DFT results

rhombohedral barium indium oxide (Ba3In4O9) (R32), (01-12) facet, outermost layer BaO, subsurface O and, on the other side, outermost layer O, subsurface Ba by r2SCAN => average surface energy 0.81 J/m2, occupied surface-state energy relative to the VBM 0.16 eV, mean direction-averaged surface stress (tensile positive) 1.1 N/m